Calculations on EuSnGe2P3 [Pmc21] with PBE+U yield a formation energy of -0.31 eV/atom.

Calculations on RuNi3Si8 [Cmmm] with RPBE yield a formation energy of -0.28 eV/atom.

Calculations on GeBi2Se2Te2 [I-4m2] with AM05 (remark: doubtful: it includes the strain energy of another functional's geometry) yield a formation energy of -0.10 eV/atom.

With MS2, we obtain for the niobium tungsten silicide NbWSi [P-62m] (remark: doubtful: it includes the strain energy of another functional's geometry) a formation energy of -0.36 eV/atom.